DFT results

According to DFT (r2SCAN), the (10-10) surface of NiAs-type AlP (P63/mmc) (9.3 Å film) has a surface energy of 1.18 J/m².

According to DFT (r2SCAN), the HfTi₂N₂ (100) surface (Immm, No. 71) (9.3 Å slab) has a surface energy of 2.98 J/m².

At the DD-RSH-CAM level, Pt substituting for Pb in rock-salt PbSe (Fm-3m) (12.5% Pt) shows a calculated widest gap near the Fermi level of 0.433 eV and a calculated gap between filled and empty levels of 0.433 eV. As measured, undoped PbSe (cubic, Fm-3m) has a band gap of 0.28 eV (298 K).

At the DFT (r2SCAN) level, the GaAlP₂ (112̄0) surface (R3̄m, No. 166) (9.6 Å slab) shows a surface energy of 1.02 J/m².

At the hybrid DFT (HSE06) level, MgY₃Zn₄ (R3̄m, No. 166) shows a density of states within about 0.4 eV of the Fermi level of 0.482 states/eV per atom.

According to DFT (PBEsol), the Sc₂SbS (001) surface (Pnma, No. 62) (6.5 Å slab) has a surface energy of 1.49 J/m².

According to r2SCAN+D3(BJ), an atomically thin sheet of SnSSe (P6₃mc, No. 186) (1L) has a cleavage energy of 0.29 J/m².

According to hybrid DFT (HSE06), Mn substituting for Ta (next to 8 Nb) in Ta4Nb5 (P-3m1) (1 in 16) (remark: doubtful: it includes the strain energy of another functional's geometry) has a substitution energy of 1.71 eV.

According to DFT (PBEsol), FrAlGe (P4/nmm, No. 129) has a bulk modulus of 13 GPa.

According to DFT (PBEsol), In₅Cl₃I₂ (C2/m, No. 12) (remark: doubtful: it relaxed to a cell whose proportions differ from the given one's by over 8%) has a volume of 33.2 Å³ per atom.

According to EAM (force field), Co₂PtPd (P4/mmm, No. 123) has a bulk modulus of 208 GPa.

According to r2SCAN+rVV10, a neutral tantalum-on-molybdenum antisite defect (Ta_Mo) (next to 6 Se) in Ta₂Mo₂Se₅Te₃ (P3m1, No. 156) (simulation box of 36 atoms) has a mean outward shift of the defect site's first shell of neighbours of 0.028 Å and a largest shift of a host atom of 0.030 Å.

According to r2SCAN+SOC, a neutral tantalum-on-iridium antisite defect (Ta_Ir) in L10 TaIr (simulation box of 32 atoms) has a density of states within about 0.4 eV of the Fermi level of 0.658 states/eV per atom.

According to hybrid DFT (HSE06), a gallium-on-nickel substitution (Ga_Ni) in delta-Al₃Ni₂ (substitution level 1/12) has a density of states within about 0.4 eV of the Fermi level of 0.189 states/eV per atom.

According to PBEsol+D3, Sb₄SiSe₂S₆ (R3m, No. 160) (remark: doubtful) has a mean electron effective mass of 0.27 electron masses.

According to r2SCAN+SOC, CaRh2GaGe (I4mm) (remark: doubtful: it includes the strain energy of another functional's geometry) has a formation energy of -0.83 eV per atom.